Simulation summary

crystal  space group  theory  magnetic moment per atom [μ_B/atom]
ordered In0.5Ga0.5N  #26  r²SCAN+rVV10  0.00
ReRhTa2  #225  LDA  0.00